LAK on r2SCAN geometries run on low-density amorphous InGaZnO4 (5.53 g/cm³), In atom (neighbours O at 2.06, 2.11, 2.19 and 2.28 Å; H at 1.80 Å; nearest metal Ga at 3.23 Å; 1.8 Å from the defect) at an O vacancy holding one H (charge 0; as H on metal; the missing O was bonded to 4 In; nearest metals In at 2.2 Å, In at 2.3 Å, In at 2.6 Å, In at 2.7 Å and Ga at 3.6 Å) (remark: not checked against measurements; a learned potential made the glass; the isotropic part lacks core polarization; this form is never the stable one in HSE06) finished: A_iso(¹¹⁵In) = 280 MHz, weakest principal hyperfine coupling to the indium-115 nucleus = 268 MHz, ¹¹⁵In hyperfine interaction along the principal axis of second-strongest coupling = 269 MHz, A_max(¹¹⁵In) (hyperfine principal value of largest magnitude) = 302 MHz